Simulation summary

cubic BAs [F-43m], H_i–Be_B pair, charge-state-specific ground-state geometry by HSE06 (remark: the pair may not be bound; not checked against measurements) -> transition level above valence band (0/-2) 1.51 eV, pressure coefficient of the transition level's height above the valence band (0/-2) 8 meV/GPa, pressure coefficient of the transition level's depth below the conduction band (0/-2) -14 meV/GPa
N on Si's site near the interface of pseudomorphic Si0.75Ge0.25 on Si(001), depth 0.3 Å in Si (interface 1), site coordinated by 4 Si by HSE06 (remark: one site in one model; this method missed its lab check) -> effective correlation energy U (charge 0) 0.48 eV
Si(111):H, band of the Ge-H stretch of GeH bonded to three Si (2 modes per cell) at the reacting site before the step H* + H* → H2(g) (at two neighbouring top atoms (Ge-H and Ge-H)), slab model with a cell area of 1.2 nm² by r²SCAN+rVV10 -> mean length of the stretching bonds 1.542 Å, Cartesian force constant between the bond's two atoms (along the bond) 14.9 eV/Å²
3C-SiC, Zn_Si center, 3C polytype, charge 0, spin 1, about C3v symmetry, nucleus: Si with 4 C at 1.84 to 1.90 Å, 3.74 Å from the atom with the most spin, mean of 3 alike by DD-PBE0 on HSE06 geometries (remark: the isotropic part lacks core polarization) -> isotropic ²⁹Si hyperfine coupling a -1.21 MHz, axial ²⁹Si hyperfine coupling b (A∥ = a + 2b) -0.70 MHz